Calculated properties

At the PET-OMat-S (machine-learned potential) level, Li14Cu2O9 (lithium copper oxide) (P-3) shows a V/N of 9.2 Å3/atom. At the r²SCAN level, the B_C defect in CMgSbSc2 (P2/m) (substituted fraction x = 1/6) shows an a of 4.357 Å, a length of lattice vector b of 4.584 Å, a lattice constant c of 4.584 Å, a ⟨d⟩ from the doped site to its 6 NNs of 2.282 Å and a relative change in volume per atom of 1.234 %. According to PBEsol, the V_Ba^{0} defect (23-fold site) in Ba3Ge2MnO8 (P-3m1) (28-atom simulation cell) has a total spin moment per cell of 8 μB and a largest on-site spin moment of 3.423 μB. At the r²SCAN level, intermetallic SrNb6Sn6 (P6/mmm) shows an electronic density of states near the Fermi level (within about 0.4 eV) of 0.513 states/eV per atom. At the MS-PBEl level, the 4H-silver (10-11) surface (P6_3/mmc) (slab thickness = 4.2 Å) shows a work function of 4.44 eV. Experimentally, Ag (Fm-3m) has a work function of 4.74 eV. According to vdW-DF3-opt1, the V_S^{0} defect (site 2 of 2) in As2BiS3Y6 (P-1) (36-atom simulation cell) has an electronic density of states near the Fermi level (within about 0.4 eV) of 0.369 states/eV per atom. According to PBEsol, the intermetallic Sc2Pd2Sn (100) surface (P4/mbm) (slab thickness = 15.0 Å) has an E_surf of 1.53 J/m2. At the PBEsol level, the In_Bi defect in Pt2BiTe3 (platinum bismuth telluride) (P-3m1) (substituted fraction x = 1/6) shows an electronic density of states near the Fermi level (within about 0.4 eV) of 0.414 states/eV per atom. At the HSE06 level, the Te_Se defect in SSeTlY (P6_3mc) (substituted fraction x = 1/8) (remark: doubtful: it includes the strain energy of another functional's geometry) shows a substitution energy of 0.78 eV. At the PBEsol level, the (010) surface plane of TaNbMoP3 (tantalum niobium molybdenum phosphide) (Amm2) (slab thickness = 4.9 Å) (remark: doubtful: the cells may differ in a second way, such as a distortion that only some of them made, so their differences needn't come from the stated change) shows a work function of 4.47 eV. At the LDA level, the (010) surface plane of YbNiC2 (ytterbium nickel carbide) (Amm2) (slab thickness = 4.5 Å) (remark: 4f levels left out) shows an IP of 4.52 eV. According to HSE06, the Sn_Al defect in manganese aluminum boride MAB phase (substituted fraction x = 1/5) has an electronic density of states near the Fermi level (within about 0.4 eV) of 0.267 states/eV per atom, a spin polarization near the Fermi level of -54.11 %, a total spin moment per cell of 25.86 μB and a largest on-site spin moment of 2.763 μB.